First-principles data

Q: What does r²SCAN+rVV10 give for a free-standing (100) film of 6 cation layers cut from antipolar orthorhombic (Pbca) HfO2 (indexed on a 10.0 × 5.2 × 5.0 Å cell, with 1 × (O added as a peroxide) on each face per 26 Å² cell) (remark: not checked against measurements)?
A: The percent change in the distance between cation planes 1 and 2 with respect to the bulk (counting inward from each surface and averaging the two) is 10.9 %, the percent change in the distance between cation planes 2 and 3 with respect to the bulk (counting inward from each surface and averaging the two) is -0.3 % and the percent change in the distance between cation planes 3 and 4 with respect to the bulk (counting inward from each surface and averaging the two) is 0.4 %.

Q: What does r²SCAN+rVV10 give for an isolated slab of 8 cation layers cleaved from bulk α-Al₂O₃ (corundum, R3̄c) along the (0001) plane (Miller indices referred to a 4.8 × 4.8 × 13.0 Å cell, NH substituted for O, 1 per 20 Å² surface cell on each side) (remark: not checked against measurements)?
A: The percent change in the distance between cation planes 1 and 2 with respect to the bulk (counting inward from each surface and averaging the two) is -20.5 %, the percent change in the distance between cation planes 2 and 3 with respect to the bulk (counting inward from each surface and averaging the two) is 2.6 %, the percent change in the distance between cation planes 3 and 4 with respect to the bulk (counting inward from each surface and averaging the two) is 0.9 % and the percent change in the distance between cation planes 4 and 5 with respect to the bulk (counting inward from each surface and averaging the two) is -0.4 %.

Task: estimate the r²SCAN+rVV10 result for a free-standing (001) film of 6 cation layers cut from monoclinic (P21/c) ZrO2 (2×1 cell, bare) (remark: this method missed its lab check).
Answer: percent change in the distance between cation planes 1 and 2 with respect to the bulk (counting inward from each surface and averaging the two) -1.4 %, percent change in the distance between cation planes 2 and 3 with respect to the bulk (counting inward from each surface and averaging the two) 1.4 % and percent change in the distance between cation planes 3 and 4 with respect to the bulk (counting inward from each surface and averaging the two) 1.4 %

Task: estimate the r²SCAN+rVV10 result for a self-supporting (100)-cut sheet of tetragonal anatase (I41/amd) TiO₂ made up of 8 layers of cations (2×1 cell, with 2 × (O replaced by 2 F) on each face per 72 Å² cell) (remark: not checked against measurements).
Answer: percent change in the distance between cation planes 1 and 2 with respect to the bulk (counting inward from each surface and averaging the two) -2.3 %, percent change in the distance between cation planes 2 and 3 with respect to the bulk (counting inward from each surface and averaging the two) 3.3 %, percent change in the distance between cation planes 3 and 4 with respect to the bulk (counting inward from each surface and averaging the two) -1.6 % and percent change in the distance between cation planes 4 and 5 with respect to the bulk (counting inward from each surface and averaging the two) 1.9 %

Task: estimate the r²SCAN+rVV10 result for a free-standing (001) film of 6 cation layers cut from tetragonal (P42/nmc) Hf0.5Zr0.5O2 (indexed on a 3.6 × 3.6 × 5.2 Å cell, Hf and Zr in alternate planes, with 1 × (O replaced by NH) on each face per 26 Å² cell) (remark: not checked against measurements).
Answer: percent change in the distance between cation planes 1 and 2 with respect to the bulk (counting inward from each surface and averaging the two) 0.5 %, percent change in the distance between cation planes 2 and 3 with respect to the bulk (counting inward from each surface and averaging the two) 0.7 % and percent change in the distance between cation planes 3 and 4 with respect to the bulk (counting inward from each surface and averaging the two) 0.5 %